polar o-ZrO2 with 12.5% of the cations replaced by Y, placed by filling adjacent cation planes normal to its b axis in turn, and 3.12% of the O sites vacant for compensation, unstressed Zr28Y4O62 supercell, single-domain, long axis labelled 1, positive 3 along the polarization relative to the fluorite parent phase | DFT-HSE06 (remark: not checked against measurements; the polar phase is strongly distorted; functionals disagree widely) | d33 piezoelectric coefficient 0.3 pm/V | substrate-clamped piezoelectric response d33,f along c -0.80 pm/V
clean Ru(0001) surface, reaction HfCl4 → HfCl3* + Cl* at a full inhibitor layer of butanethiol (bound by BuSH → C4H9S* + ½ H2; 5.7 per nm²), less one molecule per cell,, 1.57 nm² supercell, gas pressure 10 Pa | transition-state theory on optB88-vdW//r²SCAN+rVV10 (remark: not checked against measurements; from a constrained structure, not a true saddle; the product can fall back, so it assumes a further step that takes 1 s; the top may be a constrained point on the way into the layer; with estimated vibrations) | log10 of the net rate per site in s⁻¹ at 150 °C, for this reaction in the absence of competing ones -4.3 | log10 of the net rate per site in s⁻¹ at 250 °C, for this reaction in the absence of competing ones -6.0 | log10 of the net rate per site in s⁻¹ at 350 °C, for this reaction in the absence of competing ones -7.1
bixbyite In2O3 in Ia-3, no. 206, vacancy-hydrogen pair (V_O–H_i), total magnetic moment 1 μB for q = +2 and 0 μB for q = +1, metastable configuration at q = +2 | HISS (remark: one charge is never the lowest (negative U); the pair isn't bound at some charges; one vibration describes it poorly; the host also self-traps holes; such barriers missed their lab check, and real ones can be far lower) | classical hole capture barrier at charge +1 from the configuration coordinate diagram 0.19 eV
aqueous half-reaction [MnF(H2O)5]²⁺ + e⁻ ⇌ [MnF(H2O)5]⁺ | ωB97M-V/SMD//B3LYP-D4 with no outer waters and a literature proton hydration energy (remark: this method missed its lab check; the method's mean absolute error on like measurements is 0.49 V) | standard potential E° vs. SHE 1.73 V
alpha-cristobalite SiO2 (101) surface, single silanol coverage 4.9 /nm², reaction O-H* + SiHCl3 → O-SiHCl2* + HCl (first ligand exchange), surface cell area 1.63 nm² | r²SCAN+rVV10 | ΔZPE‡ (transition state minus adsorbed state) -0.01 eV | difference in zero-point energy between the transition state and the separated reactants 0.00 eV | ZPE contribution to the adsorption energy of the precursor state before reaction 0.01 eV | ZPE contribution to the overall reaction energy, with reactants and products both at infinite separation -0.10 eV
zincblende GaN with 4.17% Yb cation substitution, stress-free, Ga46Yb2N48 SQS supercell, one configuration | r²SCAN+rVV10 (remark: not checked against measurements) | a 4.516 Å
NbI4* on Si-terminated NbSi2(10-12) | optB88-vdW//rev-vdW-DF2 (remark: the same calculation in rev-vdW-DF2 missed its lab check; the surface itself rearranges) | binding energy to the surface (negative if bound) -3.91 eV | formation energy relative to Nb(s), HI(g) and H2(g) -6.62 eV
free-standing (111) slab of monoclinic (P21/c) ZrO2 with 5 cation layers, after adsorption of 1 H2O per 49 Å² on each of the two surfaces | r²SCAN+rVV10 (remark: not checked against measurements; sensitive to the arrangement of H; the k-mesh can miss a band edge) | IP (average of both sides) 7.02 eV | electron affinity χ (two-surface average) 2.73 eV | calculated band gap E_g (counting any surface states) 4.29 eV
argutite (GeO2), germanium vacancy (VGe), charge -1, spin 1/2, about Cs symmetry, nucleus: O with 2 Ge at 1.76 to 1.77 Å, 2.24 Å from the atom with the most spin, mean of 2 alike | PBEsol on HSE06 geometries (remark: the state is in doubt) | isotropic ¹⁷O HFCC -51.4 MHz | A_dip(¹⁷O) (A∥ = A_iso + 2A_dip) -10.4 MHz | C_Q(¹⁷O) -6.34 MHz | net spin within the atom's Voronoi cell 0.066 electrons
a-In–Ga–Zn–O with cation ratio In:Ga:Zn = 4:1:1, H atom (of a hydroxyl; nearest O at 0.974 and 1.97 Å; its O has Zn at 1.92 Å (which has 5 O), In at 2.26 Å (5 O)) at interstitial H (charge -1; as a hydroxyl; nearest metals Zn at 2.5 Å, In at 2.8 Å, In at 2.8 Å, Ga at 3.0 Å and Ga at 3.1 Å) | DFT-r2SCAN (remark: such values missed their lab check, which had only other elements; a learned potential made the glass; it may ionize in a larger cell; metals trap two of the electrons, and in HSE06 such forms are almost never as stable as charge +1) | nuclear quadrupole coupling constant C_Q of ²H 0.269 MHz | EFG asymmetry parameter η 0.04
amorphous HfO2 with 6.7 OH groups/nm², C atom (in C5H9O2; bonded to 2 O and C) of reacted tBuCOOH (split into C5H9O2 (on Hf) and H (on O)), adsorbate coverage of 0.84 per nm² | PBEsol ΔSCF on r²SCAN+rVV10 geometries (remark: its lab check passed, but had no case like this; one small patch, and a learned potential made the glass; other products may be lower; less sure, as electrons probably drifted into a level that the hole pulls down) | binding energy E_b of the carbon 1s level with respect to the vacuum level of the surface without adsorbates (calibrated to one measured line) 292.65 eV
O at the Σ11 (332) symmetric tilt grain boundary about [1-10] in bcc Mo, substituted for Mo where the boundary is most open, one solute atom per 0.93 nm² of grain boundary | DFT-r2SCAN (remark: this method missed its lab check; the solute relaxes over 1 Å off that site) | segregation energy with respect to the interstitial solute in bulk Mo (negative if bound) -1.05 eV